Calculated properties

According to r2SCAN, Ru2CoNiAl4 intermetallic in P4/mmm, #123 has a unit-cell parameter a of 4.164 Å, a cell length c of 5.753 Å, a ρ of 7.119 g cm⁻³ and a mean NN distance of 2.526 Å.